At the Stillinger-Weber (force field) level, zinc-blende cadmium sulfide (space group F-43m, cubic) (biaxial ε∥ = -1%, (110) plane) shows an energy relative to the unstrained cell of 2.102 meV/atom and a mean in-plane stress, positive in tension of -1.371 GPa.
At the SevenNet-0 (machine-learned potential) level, PtRuO₄ (space group Cmmm, orthorhombic) (ε_biax = +2.4% in the (001) plane, all other strains zero) shows an energy relative to the unstrained cell of 18.05 meV/atom and a mean in-plane stress, positive in tension of 10.34 GPa.
At the Stillinger-Weber (force field) level, Hg₂Cd₄S₃TeSe₂ (space group Cm, monoclinic) (ε_biax = -3.6% in the (001) plane, all other strains zero) shows an energy relative to the unstrained cell of 31.48 meV/atom and a mean in-plane stress, positive in tension of -5.551 GPa.
At the LDA level, TiGeO₄ (space group I-4m2, tetragonal) (biaxial ε∥ = -1%, (001) plane) shows an energy relative to the unstrained cell of 1.996 meV/atom and a mean in-plane stress, positive in tension of -2.975 GPa.
At the PET-OMat-S (machine-learned potential) level, SnGe (space group P-6m2) (+1.5% uniaxial strain along [0001]) shows an energy relative to the unstrained cell of 2.058 meV/atom and a uniaxial stress, positive in tension of 1.419 GPa.
At the r2SCAN level, SiGeO₄ (space group Cc, monoclinic) (biaxial ε∥ = -0.8%, (001) plane) shows an energy relative to the unstrained cell of 0.423 meV/atom and a mean in-plane stress, positive in tension of -0.552 GPa.
According to PBEsol, Sc3InN4 (space group Pm-3m) (-3% uniaxial strain along [111], other dimensions held) has an energy relative to the unstrained cell of 13.55 meV/atom and a uniaxial stress, positive in tension of -12.56 GPa.
According to r2SCAN+D3(BJ), β-lithium antimonide (+1.2% shear deformation between [110] and [001]) has an energy relative to the unstrained cell of 0.424 meV/atom and a shear stress of 0.669 GPa.
According to r2SCAN, ZrCdAg₂S₄ (space group I-42m, tetragonal) (ε_biax = -1.5% in the (100) plane, all other strains zero) has an energy relative to the unstrained cell of 4.262 meV/atom and a mean in-plane stress, positive in tension of -1.911 GPa.
According to r2SCAN, AlGa₂B₃N₂P₄ (space group Cm, monoclinic) (biaxial ε∥ = +1.5%, (001) plane) has an energy relative to the unstrained cell of 5.268 meV/atom and a mean in-plane stress, positive in tension of 4.186 GPa.
At the LDA level, ZnCd₂SeTe₂ (space group I-4m2, tetragonal) (+2.4% shear deformation between [001] and [100]) shows an energy relative to the unstrained cell of 1.330 meV/atom and a shear stress of 0.614 GPa.
At the r2SCAN+D3(BJ)-ATM level, rhombohedral zinc indium sulfide (space group R3m, rhombohedral) (biaxial ε∥ = +1.5%, (0001) plane) shows an energy relative to the unstrained cell of 4.082 meV/atom and a mean in-plane stress, positive in tension of 1.873 GPa.